crystal & system & functional & remark & IP [eV] \\
\hline
ordered AlTe₀.₅Se₀.₅ & sheet & GGA-PBEsol & doubtful & 5.35 \\
FeCl3 & sheet & revPBE & not the ground state & 7.16 \\
MoSSe & sheet, +3.6% uniaxial strain along a shortest lattice vector, other dimensions held & HSE & doubtful & 5.64 \\
Mg2Cd2I5Cl3 & sheet, +4% biaxial strain in its plane & GGA-PBEsol & - & 6.39 \\
SnSb₂Te₄ & sheet & LDA & - & 5.01 \\
WTe2 & sheet, -1.5% uniaxial strain along a shortest lattice vector & SCAN & - & 4.80 \\
ordered Hf₀.₅Zr₀.₅Se₂ & sheet, +0.8% in-plane biaxial strain & r²SCAN & - & 5.91 \\
AsI3 & sheet, +1% biaxial strain in its plane & WC & - & 6.19 \\